Task: estimate the LDA result for tetragonal Li₂SnGeS₄ in I4̄2m.
Answer: calculated smallest direct gap 1.742 eV

Task: estimate the PBE0-1/3 result for cubic Fr₂TlInCl₆ in Fm3̄m.
Answer: calculated smallest direct gap 5.607 eV

Q: What does HSE06 give for SrAlAuS3 in Cmcm?
A: The calculated smallest direct gap is 2.397 eV.

Q: What does DD-r2SCANH give for ScAlN2 in Pmc21 (+1.5% uniaxial strain along [010])?
A: The calculated smallest direct gap is 3.625 eV.

Q: What does r2SCAN give for tetragonal RbMgAgTe₂ in I4̄m2 (-0.5% strain applied along the [001] axis)?
A: The calculated smallest direct gap is 2.092 eV.

Task: estimate the HSE06+D3 result for monoclinic InBrI₂ in Cm.
Answer: calculated smallest direct gap 2.802 eV

Task: estimate the r2SCAN result for rhombohedral KLiTlSb in R3m (cell parameters taken from RbLiTlSb).
Answer: calculated smallest direct gap 1.135 eV

Task: estimate the evGW0@r2SCAN result for monoclinic Mg₅AsP₇ in Cm.
Answer: calculated smallest direct gap 1.398 eV